With LDA, we obtain for dhcp palladium a mean carrier speed at the Fermi energy of 2.481 10⁵ m/s and a total energy with respect to the face-centered cubic phase of 13.19 meV per atom.
With r2SCAN, we obtain for rhombohedral Sr₂CuAl (R3m) (remark: doubtful) a mean carrier speed at the Fermi energy of 3.229 10⁵ m/s.
With r²SCAN+SOC, we obtain for rhombohedral BaAu₃ (R3̄m) (remark: doubtful) a mean carrier speed at the Fermi energy of 7.362 10⁵ m/s.
With LDA (VWN), we obtain for tetragonal CaLaNi (I4mm) (remark: doubtful) a mean carrier speed at the Fermi energy of 2.639 10⁵ m/s.
With HISS, we obtain for tetragonal RhPt (P4/mmm) (remark: doubtful) a mean carrier speed at the Fermi energy of 4.855 10⁵ m/s.
Calculations on MgPt (P4/mmm) with r²SCAN-L (remark: doubtful) yield a mean carrier speed at the Fermi energy of 10.61 10⁵ m/s.
With HISS+SOC, we obtain for hexagonal BaSr (P6₃/mmc) (remark: doubtful) a mean carrier speed at the Fermi energy of 2.580 10⁵ m/s.
With r2SCAN, we obtain for orthorhombic ZrZnSb₂ (Amm2) (in the ZrAlSb₂ lattice) (remark: doubtful) a mean carrier speed at the Fermi energy of 5.288 10⁵ m/s.
With LDA+SOC, we obtain for YRhC2 (Amm2) (+1% uniaxial strain along [010]) (remark: doubtful) a mean carrier speed at the Fermi energy of 3.524 10⁵ m/s.
With r2SCAN, we obtain for hcp Co (P63/mmc) (+1% uniaxial strain along [1-100]) (remark: doubtful) a mean carrier speed at the Fermi energy of 3.609 10⁵ m/s.
With PBEsol, we obtain for orthorhombic PdNiAuIn (Pmmm) (biaxially strained by -3% in the (001) plane, cell otherwise fixed) (remark: doubtful) a mean carrier speed at the Fermi energy of 4.393 10⁵ m/s.
Calculations on orthorhombic IrRu (Pmmn) with r²SCAN+rVV10 (remark: doubtful) yield a mean carrier speed at the Fermi energy of 6.124 10⁵ m/s.